{"formula": "FeO", "sg": "#131", "case": "(100)-oriented surface", "xc": "DFT-r2SCAN", "surface energy σ [J/m2]": 0.8}
{"formula": "CaPdInGe2", "sg": "#129", "case": "spin-paired calculation", "xc": "DFT-r2SCAN", "mass density [g/cm³]": 6.31, "cohesive energy of the solid [eV per atom]": 3.77, "total density of states (TDOS) at EF [per eV per atom]": 0.298}